DFT results

Q: What does r²SCAN+rVV10 give for La3SnSe3 (P4/nmm)?
A: The density ρ is 6.43 g/cm3, the energy relative to competing phases is -8 meV atom⁻¹, the cohesive energy per atom is 5.45 eV/atom and the density of states at the Fermi level is 0.32 per eV per atom.

Q: What does DFT-r2SCAN give for Cr₃O₄(OH)₂ (Cm)?
A: The average volume per atom is 9 Å³/atom.

Q: What does DFT-PBE give for Cs3CrMoF9 (R3m)?
A: The average volume per atom is 20 Å³/atom.

Q: What does DFT-r2SCAN give for Ti₂Ni₂Be₁₅ (R3̄m)?
A: The magnetic moment is 0.0 Bohr magnetons per atom.

Task: estimate the DFT-r2SCAN result for NaRh₆Ge₄ (P6̄m2).
Answer: magnetic moment 0.0 Bohr magnetons per atom

Q: What does DFT-r2SCAN give for Pb₂CuF₆ (Cmcm)?
A: The average volume per atom is 15 Å³/atom.

Q: What does DFT-r2SCAN give for LaMgGe (P4/nmm)?
A: The density ρ is 5.26 g/cm3, the energy relative to competing phases is 1 meV atom⁻¹, the cohesive energy per atom is 3.89 eV/atom and the density of states at the Fermi level is 0.30 per eV per atom.

Task: estimate the r²SCAN+U result for PbMnCl₄ (I4₁/a).
Answer: magnetic moment 0.0 Bohr magnetons per atom